Calculated properties

When the band of the bend of NH bonded to two Si (mixed with the wag of NH2 bonded to Si; the lower in wavenumber of 2 such; 9 modes per cell) on NH2/NH-terminated β-Si3N4(0001) (6.0 NH2 nm⁻², 6.0 NH nm⁻²) (supercell cross-section 1.5 nm²) is calculated with rev-vdW-DF2 (remark: such values missed their lab check in r2SCAN+rVV10), the intensity-weighted mean harmonic frequency is 783 1/cm.

We ran RPBE at r2SCAN's lattice on a substitutional S impurity paired with H in an interstitial position in diamond cubic elemental silicon in Fd-3m, #227 (charge +1, C3v symmetry, local vibrational mode: the 2nd highest of 2, a bend or wag of H across its bond to Si, 2-fold degenerate) and found that its harmonic vibrational frequency (64-site supercell, single k-point) is 754 1/cm.